At the HSEsol level, Lu2MgS4 (Fd-3m) shows a magnetization M of 0.00 μB/atom.
At the vdW-DF-cx level, trigonal Mo4As3S8 (No. 147) shows a magnetization M of 0.00 μB/atom.
According to HSE06, tetragonal Cs2Li8Se3S2 (No. 139) has a magnetization M of 0.00 μB/atom.
According to r2SCAN, rhombohedral Ag7Nb8O24 (No. 146) (remark: the magnetic order is undecided) has a magnetization M of 0.03 μB/atom.